DFT results

* KNb₃O₈ (#59): HSE06 E_form -2.7 eV/atom
* InGeSe₃ (#162): r²SCAN+rVV10 E_form -0.5 eV/atom
* BeSe (#136): r²SCAN+rVV10 E_form -0.9 eV/atom
* YIr4B4 (P42/n), no spin: r2SCAN E_form -0.6 eV/atom
* TlSe2 (I4/mcm): r2SCAN E_form -0.2 eV/atom
* SnSe (#160): r²SCAN+rVV10 E_form -0.4 eV/atom [lab value: SnSe (Pnma): formation enthalpy = -88.7 kJ/mol (298.15 K)]
* Ca₂Mg (#70): r2SCAN E_form 0.0 eV/atom
* Li₂YSiN₃ (#2): r2SCAN E_form -1.2 eV/atom
* Mg₃NiO₄ (#221): r²SCAN+U E_form -2.6 eV/atom
* GeSiS₃ (#4): r²SCAN+rVV10 E_form -0.5 eV/atom
* KMg₃AsTe₂ (#194): r2SCAN E_form -1.0 eV/atom
* Ti3P-type Ta₃Si: PBEsol E_form -0.5 eV/atom [lab value: formation enthalpy = -154 kJ/mol (298 K)]
* CaSiN₂ (#61): r²SCAN+rVV10 E_form -1.5 eV/atom
* CaYO(BO₃) (#62): r2SCAN E_form -3.4 eV/atom
* spinel Y₂CdS₄: r2SCAN E_form -2.0 eV/atom
* LiCuCdSiSe₂S₂ (#7): r²SCAN+rVV10 E_form -0.8 eV/atom